When Ca2ZnGe2O7 (P-421m) is calculated with MS2 (remark: doubtful: it includes the strain energy of another functional's geometry), the formation energy from the elements is -2.24 eV/atom.
We ran SevenNet-0 (machine-learned potential) on the hafnium niobium oxide HfNbO4 (Pc) and found that its formation energy from the elements is -2.94 eV/atom.
When Ni5Al6 (Immm) is calculated with SCAN, the formation energy from the elements is -0.73 eV/atom.
When Ti2NbPt (Ama2) is calculated with DFT (PBEsol), the formation energy from the elements is -0.63 eV/atom.
We ran MACE-MPA-0+D3(BJ) (machine-learned potential) on HI$_2$La (R3m) and found that its formation energy from the elements is -1.61 eV/atom.
When ordered In$_{0.2}$Ga$_{0.4}$Al$_{0.4}$P (C222) is calculated with WC (remark: doubtful: it includes the strain energy of another functional's geometry), the formation energy from the elements is -0.43 eV/atom.
We ran DFT (PBEsol) on La$_3$S$_2$Te$_2$ (C2/m) and found that its formation energy from the elements is -1.83 eV/atom.
We ran rev-vdW-DF2 on hafnium titanium niobium nitride (Hf$_2$Ti$_2$NbN$_5$) (R$\bar{3}$m) (remark: doubtful: it includes the strain energy of another functional's geometry) and found that its formation energy from the elements is -1.89 eV/atom.
We ran SevenNet-0 (machine-learned potential) on Hf$_5$Cr intermetallic (Cmmm) (remark: doubtful: it relaxed to a cell whose proportions differ from the given one's by over 8%) and found that its formation energy from the elements is 0.05 eV/atom.
When HfAgSiAs (P4/nmm) is calculated with DFT (r2SCAN), the formation energy from the elements is -0.47 eV/atom.
When AsSb$_2$Se$_4$ (R$\bar{3}$m) is calculated with DFT (LDA) (remark: doubtful: it includes the strain energy of another functional's geometry), the formation energy from the elements is -0.16 eV/atom.
We ran PET-OMat-S+D3(BJ) (machine-learned potential) on zinc nitride (ZnN$_3$) (P2$_1$/c) and found that its formation energy from the elements is 0.31 eV/atom.
When ScCuAlSn intermetallic (Pmmm) is calculated with OFR2, the formation energy from the elements is -0.36 eV/atom.
We ran RPA@r2SCAN on GeSiY (P6$_3$/mmc) and found that its formation energy from the elements is -0.47 eV/atom.
We ran rMS-RPBEl on Mg5In (Amm2) and found that its formation energy from the elements is -0.05 eV/atom.
We ran BEEF-vdW on IrCo$_4$Pt$_2$ intermetallic (R3m) (remark: doubtful: it includes the strain energy of another functional's geometry) and found that its formation energy from the elements is 0.08 eV/atom.